Computed values

r2SCAN meta-GGA predicts that S5Sr2ZnZr in Cmc21 has an electron mass (along a) of 0.26 m_e, an electron mass (along c) of 1.1 m_e and an electron mass (along b) of 11 m_e.
r2SCAN+rVV10 gives C7H7N5 in P21/c a nearest neighbours (H–N) of 1.02 Å, a nearest neighbours (C–H) of 1.08 Å and a nearest neighbours (C–N) of 1.32 Å.
r2SCAN meta-GGA predicts that Ge4Ir4LaSr in P4/mmm has a permittivity at 633 nm (ε1) of 4.6 and a permittivity at 633 nm (ε2) of 14.
r2SCAN+rVV10 gives Sr3Pa2PuP6 in C2/m a volume of 26 Å³/atom.